Calculated properties

## InB2N3 in P3m1, trigonal, tin at the indium position (site 2 of 2), 1 out of 8
DFT (PBEsol) results
substitution energy: 0.39 eV

## ordered Hf0.5Zr0.5N in P-6m2, hexagonal, neutral nitrogen vacancy, 36-atom supercell
DFT-LDA results
density of states within about 0.4 eV of the Fermi energy: 0.275 states/eV per atom